Computed values

r²SCAN+rVV10 run on C14H14ClN3O in P-1 finished: E_form = -0.17 eV/atom
r²SCAN+rVV10 run on BaLa₅S₆ in C2/m, no. 12 finished: E_form = -2.43 eV/atom
r²SCAN+rVV10 run on Cu₂FeGeTe₄ in I-42m, no. 121 finished: E_form = -0.08 eV/atom
r²SCAN+rVV10 run on AgPdCl₆ in C2/c, no. 15 finished: E_form = -0.58 eV/atom
DFT-r2SCAN run on Sc₄Ni₃Zn in P4/mmm, no. 123 finished: E_form = -0.43 eV/atom
r²SCAN+rVV10 run on Rb₂KAs₂Cl₉ in P321, no. 150 finished: E_form = -1.54 eV/atom
r²SCAN+rVV10 run on Ba₃InBi₃ in P6₃/m, no. 176 finished: E_form = -0.90 eV/atom
DFT-r2SCAN run on SrMgSi₂O₆ in C2/c, no. 15 finished: E_form = -3.06 eV/atom